Calculated properties

Within HSE06 hybrid DFT, Na4Mg2Zn2SbAs3 (space group Fmm2) (remark: doubtful: the cell and its end members may not have kept one structure) is found to have an excess enthalpy over a mechanical mixture of P-4m2 Na2MgZnAs2 and P-4m2 Na2MgZnSb2 of 9.803 meV per atom.